Computed values

C1 F3 I1 in Cmce
functional: r²SCAN
non-SOC r2SCAN band gap: 3.74 eV

Ac2 Cs2 O10 Ti3 in I4/mmm
functional: r²SCAN
electron effective mass in the ab plane: 0.48 m0